Calculated properties

Task: estimate the r²SCAN+rVV10 result for the reaction Si-CH3 + H2S → Si-SH + CH4 of one molecule with one Si-CH3 bond in a-SiCN:H with 39 at.% H (modeled as Si36N22C28H54) (reaction product from one 1.88 Å bond picked for low TS energy, with 1 N and 3 C on the attacked Si and 3 H and 1 Si on the leaving C, whose other bonds made 106°, 112° and 116° with the reacting bond) (remark: the glass is a bond-switching model).
Answer: Si···S separation of the attacked centre and the guest molecule's S 2.17 Å